Calculated properties

When Ba2Sr2CuAgSb2 (P-4m2) is calculated with DFT-LDA (remark: doubtful: it includes the strain energy of another functional's geometry), the E_mix (ref. BaSrAgSb and BaSrCuSb, both F-43m) is 0.507 meV/atom. We ran GGA-PBEsol on the (100) surface of NbNiGe (Pnma) (6.2 Å film) and found that its electron work function is 4.78 eV. We ran WC on Sr3PdSn3Bi2 (P-62m) (remark: doubtful: it includes the strain energy of another functional's geometry) and found that its ΔHf is -0.75 eV/atom. We ran rVV10 on an As atom occupying a Ta lattice site in 2Ha-TaSe2 (1/8 substitution) and found that its substitution energy is 3.09 eV. When the (100) surface of TaAsO5 (P4/n) (13.3 Å film) is calculated with r²SCAN, the surface energy per unit area is 1.24 J/m2. When Ru7Co (P-6m2) is calculated with GGA-PBEsol, the net spin moment is 0.15 μB per atom. We ran PET-MAD-S 1.6 (machine-learned potential) on the (110) surface of Ba3Sc2Bi4 (C2/m) (13.8 Å film) and found that its surface energy per unit area is 0.55 J/m2. When MnFeB2 (Pmc21) is calculated with PET-OMat-S (machine-learned potential), the E_mix (ref. MnB and FeB, both Pnma) is 6.083 meV/atom. When TaV2N (No. 12) is calculated with PBEsol+DMFT, the maximum long-time d-shell magnetic moment in the paramagnetic phase is 0.177 μ_B, the largest equal-time local magnetic moment of any d shell is 1.806 μ_B and the quasiparticle mass enhancement is 1.250. When La3Mn4Sn4 (No. 71) is calculated with HSEsol (remark: not the ground state), the net spin moment is 1.55 μB per atom. When a sheet of V3CrSe8 (R-3m) (2 layers) is calculated with HSE03, the electron work function is 5.79 eV. We ran GGA-PBEsol on a (100)-oriented K2MgH4 surface (No. 139) (10.0-Å-thick slab) and found that its calculated band-gap energy is 2.76 eV. We ran HSE on a Mg atom occupying a Ta lattice site in TaTe4 (No. 15) (1/6 substitution) (remark: doubtful: it includes the strain energy of another functional's geometry) and found that its substitution energy is 0.29 eV. When a Li atom occupying a Pd lattice site (site 2 of 3) in Fe6CoPd3Ni2 (No. 99) (8.33% Li doping) is calculated with GGA-PBEsol (remark: doubtful: the k-mesh, or the interpolation on it, may be too coarse), the cell spin magnetic moment is 81.02 μ_B. We ran HSE06+D3 on HfSnS4 (No. 15) and found that its electron effective mass is 0.57 mₑ. We ran MACE-MPA-0 (machine-learned potential) on a neutral vacancy on the Pb sublattice (site 4 of 4) in Pb7Se5Te2 (No. 12) (42-atom supercell, referenced to the pure elements) and found that its defect formation energy is 1.41 eV. We ran PET-OMat-S (machine-learned potential) on Sc2Ni3Zn (No. 194) (remark: without LO-TO splitting) and found that its highest optical phonon frequency at Γ is 303 cm-1. When a neutral vacancy on the K sublattice in KNa2Ag3P2 (No. 166) (32-atom supercell, referenced to the pure elements) is calculated with AM05 (remark: doubtful: it includes the strain energy of another functional's geometry), the defect formation energy is 1.66 eV. We ran revPBE0 on a neutral Fe interstitial in BaFeS2O8 (P-3) (36-atom cell) and found that its calculated largest Eg near the Fermi energy is 4.524 eV, its calculated energy gap between occupied and unoccupied states is 4.524 eV, its cell spin magnetic moment is 16 μ_B and its highest spin magnetic moment among all atomic sites is 3.599 μ_B. When a (0001) film of Co2Si3 (about 9 Å thick, with Ge for the outermost Si) is calculated with PBEsol+DMFT, the maximum long-time d-shell magnetic moment in the paramagnetic phase is 0.192 μ_B, the largest equal-time local magnetic moment of any d shell is 1.344 μ_B and the quasiparticle mass enhancement is 1.237. When neutral interstitial Hf in Li2CaHfF8 (No. 82) (24-atom supercell, referenced to the pure elements) is calculated with vdW-DF (remark: doubtful: it includes the strain energy of another functional's geometry), the defect formation energy is 6.11 eV. When a (100)-oriented MgZn2Te3 surface (No. 119) (6.5-Å-thick slab) is calculated with r2SCAN+D4, the electron affinity (EA) is 3.48 eV. When the (110) surface of BiAsSe (Pnma) (7.0 Å film) is calculated with HSE, the electron affinity (EA) is 4.22 eV. When a (100)-oriented ZrCuSi2 surface (No. 129) (3.7-Å-thick slab) is calculated with r²SCAN (remark: doubtful: it includes the strain energy of another functional's geometry), the surface energy per unit area is 1.76 J/m2. We ran GGA-PBEsol on a N atom occupying an O lattice site (site 3 of 3) in a sheet of NpSeO5 (5% N doping) and found that its cell spin magnetic moment is 3 μ_B and its highest spin magnetic moment among all atomic sites is 0.760 μ_B. We ran DFT-LDA on a (11-20)-oriented SrIrCoO6 surface (No. 149) (7.6-Å-thick slab) (remark: doubtful) and found that its electron work function is 5.73 eV. We ran r²SCAN on Rb2LaBiSe4 (P2/m) and found that its lattice parameter a is 7.606 Å, its cell length b is 4.398 Å and its unit cell dimension c is 8.362 Å. When an I atom occupying a S lattice site (site 2 of 3) in Sr2SiS4 (No. 11) (1/16 substitution) is calculated with TASK, the cell spin magnetic moment is 1 μ_B and the highest spin magnetic moment among all atomic sites is 0.278 μ_B. When a neutral vacancy on the Zn sublattice (site 3 of 4) in Cd3Zn4O7 (No. 8) (simulation box of 28 atoms) is calculated with r²SCAN, the average outward movement of the atoms coordinating the defect site is 0.277 Å and the maximum host-atom displacement Δr_max is 0.364 Å. We ran SG4 on Pb3SnS3Se (R3m) (remark: doubtful: the gap is so narrow that the bands may be crossed or inverted) and found that its calculated minimum direct band gap is 0.062 eV. We ran HSE on La4Hf3O12 (No. 148) and found that its ΔHf is -3.71 eV/atom. When W3MoS3Se5 (No. 6) is calculated with PBE0, the calculated largest Eg near the Fermi energy is 1.922 eV and the calculated energy gap between occupied and unoccupied states is 1.922 eV.